Computed values

SiH4(ads) on (Co,Si)-terminated CoSi(100) with CH2CHCH2(ads) already present at 3.4 nm⁻², lateral cell area: 1.17 nm² by rev-vdW-DF2 (remark: the layer rearranges into a higher form than its reference, and a lower one may exist; it may split as it lands) -> minimum bond length from adsorbed-species silicon to surface cobalt 2.30 angstrom, minimum Si-Si bond length between adsorbate and surface 2.66 angstrom, minimum bond length from adsorbed-species hydrogen to surface cobalt 1.50 angstrom, longest Si–H bond in the adsorbed species 1.84 angstrom